crystal, space group, system, theory, remark, result
orthorhombic AuCsS, "Cmcm, orthorhombic", "As substituting for S (As(S)), 1-in-8 replacement", HSEsol, -, calculated gap between filled and empty levels 1.239 eV; net spin moment of the cell 1 μB; largest spin moment on one atom 0.315 μB
monoclinic UNa2O3, "C2/m, monoclinic", -, PBEsol, -, lattice constant a 5.961 Å; lattice constant b 10.21 Å; lattice constant c 5.894 Å; density 6.553 g/cm³; mean distance to the nearest neighbour 2.305 Å; β of the conventional cell 110.2 °
monoclinic sodium hexafluoronickelate(III), "P2_1/c, monoclinic", "O substituting for F (O(F)) (site 2 of 3), 1-in-24 replacement", PBEsol, -, substitution energy 2.91 eV
YScAsSe, R3m, "neutral Se vacancy, 52-atom cell, from the pure elements", LDA, doubtful: it includes the strain energy of another functional's geometry, formation energy 4.69 eV
monoclinic Ir3Ru3V2, "Pm, monoclinic", "neutral vacant Ir site (Va(Ir)) (site 1 of 3), periodic cell with 32 atoms", r2SCAN+SOC, -, density of states within about 0.4 eV of the Fermi level 0.910 states/eV per atom
orthorhombic HgCdTe2, "Pnma, orthorhombic", "(0 0 1) slab, 12.1 Å thick film", HSE06, -, calculated smallest direct gap 1.502 eV
trigonal MoNa2F6, "P-31m, trigonal", "neutral interstitial F (F(i)), 27-atom cell, chemical potentials of the pure elements", r2SCAN+D3(BJ)-ATM, doubtful: it includes the strain energy of another functional's geometry, formation energy -2.29 eV
orthorhombic zinc tantalate, "Imm2, orthorhombic", -, MACE-MPA-0 (machine-learned potential), -, formation energy -2.67 eV per atom